| crystal | space group | functional | remark | result | experimental value |
|---|---|---|---|---|---|
| cubic ZnN | F-43m | DFT (PBEsol) | - | density of states within about 0.2 eV of the Fermi level 0.753 states/eV per atom; mean Fermi velocity 4.642 10⁵ m/s; shear modulus (Hill average) 23.22 GPa; Young's modulus (Hill average) 66.25 GPa; elastic constant C11 160.5 GPa; elastic constant C12 145.6 GPa | - |
| orthorhombic In5PAs3Sb | Imm2 | PET-OMAD-S (machine-learned potential) | - | formation energy -0.2 eV/atom | - |
| cubic SiSe2 | Fd-3m | DFT (r2SCAN) | - | density 2.118 g/cm³; mean distance to the nearest neighbour 2.279 Å; lattice constant a 10.53 Å; mean distance from the Se site to its 2 nearest neighbours 2.279 Å | SiSe2 (phase not stated): density = 3.665 g/cm³ |
| tetragonal AcInOS2 | P4/nmm | SCAN+rVV10 | doubtful: it includes the strain energy of another functional's geometry | formation energy -2.1 eV/atom | - |